Computed values

Q: What does r2SCAN+rVV10 give for Pca2₁ ZrO2 with Sc on 12.5% and W on 6.25% of the cation sites (unstressed, disorder represented by a single Zr26Sc4W2O64 quasirandom cell)?
A: The Born effective charge Z* of Sc (average) is 4.09 e, the Born effective charge Z* of Zr (average) is 5.39 e, the Born effective charge Z* of W (average) is 6.71 e and the Born effective charge Z* of O (average) is -2.65 e.